DFT results

YAl3N4 in Cm, Mn on Al's site, an ordered alloy, on the 2a site with 4 N neighbours at a mean 1.95 Å / DD-RSH-CAM (remark: this method missed its lab check) / highest stable charge: 3 e / lowest stable charge: -1 e
H interstitial near the SiO₂/4H-SiC(11-20) interface, 2.2 Å into the amorphous SiO2 from interface 1, bonded to 1 O at charge +1, bonded to 1 O at charge -1 / DFT-r2SCAN (remark: one site in one model; includes a wider rearrangement of the stack; the defect moves or rebonds away from this site; the H stays a proton, with its electrons on the stack's own atoms; its depth differs with its charge; the same calculation in HSE06 missed its lab check) / transition level above valence band of 4H-SiC (+1/-1): 2.45 eV
hexagonal La2O3 in P-3m1, Si on La's site next to interstitial O, charge 0, spin 1/2, about C1 symmetry, nucleus: O with 4 La at 2.31 to 2.54 Å, part of the defect, 5.75 Å from the atom with the most spin / r2SCAN on HSE06 geometries (remark: this charge is never the stable one) / quadrupole coupling eQVzz/h of ¹⁷O: -1.17 MHz / net spin on the atom (in its Voronoi cell): 0.000 electrons
regular O atom near the interface of SiO2 on Si0.75Ge0.25(001) strained to Si, 0.3 Å into the Si0.75Ge0.25 from interface 1, total charge +1, reaction: H in a bond of the channel → H on the interface's O / DFT-r2SCAN (remark: one path at one site in one model; not checked against measurements) / forward barrier: 1.74 eV / reverse barrier: 1.45 eV / reaction energy (final less initial state): 0.29 eV
reaction AlH(acac)* → Al(acac)* + H* on Al/Cu-terminated η2-CuAl(001) (axes b < c < a), acac: acetylacetonate / rev-vdW-DF2 (remark: this method puts whole depositions too far uphill) / reaction energy (each species adsorbed separately): 0.57 eV
glassy HfO₂, reaction Hf-O + H2S → Hf-SH + H-O of one molecule with one Hf-O bond, at one 2.12 Å bond picked for a low transition state, with the attacked Hf bonded to 7 O, and the leaving O to 3 Hf at angles of 103° and 141° to the bond, at the transition state / r2SCAN+rVV10 (remark: a learned potential made the glass; other bonds change too; the attacked bond doesn't fully break; a higher saddle may lie on the way) / Bader charge of the attacked Hf: 2.58 e / Bader charge of the leaving O: -1.31 e / Bader charge of the molecule's S: -0.50 e / Bader charge of the transferred H: 0.36 e
sapphire (alumina), Al-site Rh, charge +1, spin 1/2, about C1 symmetry, nucleus: O with 3 Al at 1.89 to 2.05 Å and 1 Rh at 1.98 Å, 1.98 Å from the atom with the most spin, mean of 2 alike / DD-PBE0 on HSE06 geometries / isotropic ¹⁷O hyperfine coupling a: -1.86 MHz / axial ¹⁷O hyperfine coupling b (A∥ = a + 2b): -4.88 MHz / quadrupole coupling eQVzz/h of ¹⁷O: -4.35 MHz / net spin on the atom (in its Voronoi cell): 0.018 electrons
copper in Fm-3m, adsorbed Br* on the (111) facet, unreconstructed, with the B step (close-packed, with a triangular microfacet), on the vicinal (332) surface with terraces 11.7 Å wide, one Br per 7.6 Å of step, with Br at the step, bonded to 1 Cu of the step's edge and 1 Cu of the terrace / DFT-PBEsol / height above the unrelaxed step edge: 0.42 Å / offset from the unrelaxed step edge towards the lower terrace: 2.29 Å / shortest Br-Cu distance: 2.38 Å
oxidation of the Al–P bond in the AlP cluster model AlCl₂(H₂O)-PH₂ by Br₂ in aqueous solution, 3 further explicit waters, etchant at 1 mol/L, multistep oxidation / ωB97M-V/SMD//B3LYP-D4 (remark: this method missed its lab check; includes the metal's uptake of water; the metal may hold too few waters) / Gibbs energy of the reactant complex relative to the separated reactants (25 °C): -2.8 kJ/mol / Gibbs energy of the intermediate relative to the separated reactants (with the bond whole and no new group other than water on the metal after the oxidant has split, 25 °C): -248.6 kJ/mol / Gibbs energy of the second transition state relative to the separated reactants (Al-P breaks, 25 °C): -247.7 kJ/mol / Gibbs energy of the product complex relative to the separated reactants (25 °C): -274.7 kJ/mol
amorphous Al2O3 on amorphous InGaZn4O7, O atom (bonded to 1 H at 0.97 Å, 2 Al at 1.90 to 1.92 Å and 1 Zn at 2.22 Å; bonded to the added H; 0.4 Å into the amorphous Al2O3 from the interface) at N on O's site with added H (charge +5; spin moment 1 μB; 1.1 Å into the amorphous InGaZn4O7 from the interface) in a stack / r2SCAN ΔSCF on HSE06 geometries (remark: atoms' shifts narrowly missed their lab check; one small model of the interface; the mean of any spin-split line; includes a wider rearrangement of the stack; atoms move off their sites) / core-level O 1s binding-energy shift (relative to the same atom without the defect): 2.71 eV
the gas-phase protolysis Rh(MeCp)(chd) + CH3OH → Rh(CH3O)(chd) + MeCpH, MeCpH: 1-methylcyclopentadiene, chd: 1,3-cyclohexadiene / PBE0-D3(BJ)//ωB97X-D3(BJ) (remark: the same calculation in ωB97M-V missed its lab check on transition metals' reaction enthalpies) / reaction enthalpy at 298 K: 173.6 kJ/mol
monoclinic P21/c ZrO₂ co-doped with Al (6.25%) and V (6.25%) on the cation sublattice, stress-free, one quasi-random Zr28Al2V2O64 cell / HSE06 on r2SCAN+rVV10 geometries (remark: not checked against measurements) / calculated band gap (counting any defect levels): 3.45 eV